DFT results

NiPt₃Zr₂Si₄ (P-4m2, #115), Zn at the Ni position (ZnNi), 1 in 4
functional: HSE06 hybrid DFT
substitution energy: 1.0 eV